Simulation summary

formula & system & method & remark & electronic energy of the triplet state with respect to the quintet state [eV] \\
\hline
gaseous RuI⁻ & quintet, anion of: ruthenium monoiodide & B2GP-PLYP-D3(BJ)//ωB97X-D3(BJ) & the triplet is spin-contaminated, so the true gap may differ much & 0.34 \\
gaseous WI2 & name: tungsten diiodide & PBE0-D3(BJ)//ωB97X-D3(BJ) & - & 0.76 \\
gaseous Re(OH)2⁻ & quintet, anion of: dihydroxorhenium & r²SCAN-D4//ωB97X-D3(BJ) & - & 0.15 \\
gaseous MoCl2(CO) & name: carbonyldichloromolybdenum & PBE0-D3(BJ)//ωB97X-D3(BJ) & a ground state's spin is unsure & 0.09 \\